gas-phase dissociation GeH2MeCl → GeH2Me + Cl; ωB97M-V//ωB97X-D3(BJ) (remark: not checked against measurements); bond dissociation energy at 0 K: 4.25 eV
gas-phase dissociation SiMe2(NMe2) → SiMe(NMe2) + CH3; B2GP-PLYP-D3(BJ)//ωB97X-D3(BJ) (remark: not checked against measurements); bond dissociation energy at 0 K: 2.02 eV
gas-phase dissociation Si(O)Me → SiO + CH3; CCSD(T)//ωB97X-D3(BJ) (remark: not checked against measurements); bond dissociation energy at 0 K: 0.87 eV
GaCl₂(PH₃) → GaCl₂ + PH₃ (gas phase); PBE0-D3(BJ)//ωB97X-D3(BJ) (remark: not checked against measurements); bond dissociation energy at 0 K: 0.51 eV
gas-phase dissociation GeCl(OMe) → Ge(OMe) + Cl; PBE0-D3(BJ)//ωB97X-D3(BJ) (remark: not checked against measurements); bond dissociation energy at 0 K: 4.30 eV
gas-phase dissociation SbMe2(iPr) → SbMe2 + iPr; r2SCAN-D4//ωB97X-D3(BJ) (remark: not checked against measurements); bond dissociation energy at 0 K: 1.98 eV
Pd(CO)₂ → Pd(CO) + CO (gas phase); ωB97M-V//ωB97X-D3(BJ) (remark: not checked against measurements); bond dissociation energy at 0 K: 1.26 eV
dissociation of CoOI into CoI and O in the gas phase; CCSD(T)//ωB97X-D3(BJ) (remark: not checked against measurements); bond dissociation energy at 0 K: 4.40 eV
dissociation of MoCl₅(NCO) into MoCl₄(NCO) and Cl in the gas phase; ωB97M-V//ωB97X-D3(BJ) (remark: not checked against measurements; far from the other functionals); bond dissociation energy at 0 K: 1.02 eV
GaH₃(NH₃) → GaH₃ + NH₃ (gas phase); CCSD(T)//ωB97X-D3(BJ) (remark: not checked against measurements); bond dissociation energy at 0 K: 0.83 eV
gas-phase dissociation FeCpMe(CO) → FeMe(CO) + Cp; B2GP-PLYP-D3(BJ)//ωB97X-D3(BJ) (remark: not checked against measurements; spin-contaminated); bond dissociation energy at 0 K: 2.95 eV
the gas-phase dissociation GaMe(nPr) → GaMe + nPr; PBE0-D3(BJ)//ωB97X-D3(BJ) (remark: not checked against measurements); bond dissociation energy at 0 K: 1.25 eV
AlH₃(OH₂) → AlH₃ + H₂O (gas phase); CCSD(T)//ωB97X-D3(BJ) (remark: not checked against measurements); bond dissociation energy at 0 K: 0.75 eV
Cr(PF₃)₂ → Cr(PF₃) + PF₃ (gas phase); PBE0-D3(BJ)//ωB97X-D3(BJ) (remark: not checked against measurements); bond dissociation energy at 0 K: 0.32 eV
dissociation of SO₂Br₂ into SO₂Br and Br in the gas phase; PBE0-D3(BJ)//ωB97X-D3(BJ) (remark: not checked against measurements); bond dissociation energy at 0 K: 1.87 eV
dissociation of CoFCl into CoF and Cl in the gas phase; PBE0-D3(BJ)//ωB97X-D3(BJ) (remark: not checked against measurements; a ground state's spin is unsure); bond dissociation energy at 0 K: 4.37 eV